DFT results

Formula  Space group  Case  Theory  Result
Pd$_{3}$Ni$_{3}$In$_{14}$  #160  Co replacing Ni, sublattice concentration 1/6  r2SCAN+rVV10  electronic DOS in a window of about ±0.4 eV centered on the Fermi energy 0.296 states/eV per atom
Mn$_{4}$Co$_{5}$Ni  #123  neutral vacant Ni site, 40-site supercell  BEEF-vdW  electronic DOS in a window of about ±0.4 eV centered on the Fermi energy 1.133 states/eV per atom; near-E$_{F}$ spin polarization 14.65 %; total spin moment per cell 75.63 Bohr magnetons; maximum site-projected spin moment 2.975 Bohr magnetons
BaNi$_{3}$Zn$_{2}$  #191  neutral vacant Zn site, 36-site supercell  DFT-PBEsol  electronic DOS in a window of about ±0.4 eV centered on the Fermi energy 0.551 states/eV per atom
CaPdRhGe$_{2}$  #119  -  TASK  electronic DOS in a window of about ±0.4 eV centered on the Fermi energy 0.474 states/eV per atom
TiIn3  I4/mmm  neutral In-on-Ti antisite, 36-atom cell  DFT-r2SCAN  electronic DOS in a window of about ±0.4 eV centered on the Fermi energy 0.464 states/eV per atom
LaRhGa$_{5}$  #123  neutral native La interstitial, 28-site supercell  DFT-PBEsol  electronic DOS in a window of about ±0.4 eV centered on the Fermi energy 0.436 states/eV per atom
MnP-type PdSi  Pnma  Ge substituting for Pd, 1 in 16  DFT-HSE06  electronic DOS in a window of about ±0.4 eV centered on the Fermi energy 0.259 states/eV per atom
Ti$_{6}$CO$_{2}$  #162  B replacing O, sublattice concentration 1/6  DFT (LDA)  electronic DOS in a window of about ±0.4 eV centered on the Fermi energy 0.866 states/eV per atom